DFT results

| compound | space group | case | method | result |
|---|---|---|---|---|
| InYSe2 | R-3m | - | r2SCAN+rVV10 | bulk modulus 43 GPa |
| GaLaTe2 | R-3m | temperature: 900, bands: hse06, carriers: electrons, doping: 19 | r2SCAN's bands fitted to HSE06's (with spin-orbit coupling) | band gap of the bands used, in HSE06 with spin-orbit coupling 0.80 eV |
| Al3Hf2 | Fdd2 | - | the Boltzmann equation for a metal (on r2SCAN's electron-phonon coupling, with PBEsol's spin-orbit correction) | mean free path of electrons at 300 K in r2SCAN, with any correction for spin-orbit coupling 6.3 nm; phonon-limited resistivity at 300 K 32.44 μΩ cm; resistivity at 300 K of a square wire 8 nm wide in r2SCAN, with any correction for spin-orbit coupling 36.0 μΩ cm; Drude lifetime of the electrons at 300 K in r2SCAN, with any correction for spin-orbit coupling 13.2 fs; ratio of the highest to the lowest resistivity by direction in r2SCAN, with any correction for spin-orbit coupling 2.19; phonon-limited resistivity at 300 K along the best direction in r2SCAN, with any correction for spin-orbit coupling 22.49 μΩ cm |
| m-VLaO4 | - | - | r2SCAN, from the elastic constants | longitudinal sound speed of a polycrystal 5.66 km/s; shear sound speed of a polycrystal 2.90 km/s; Debye temperature from the elastic constants 396 K |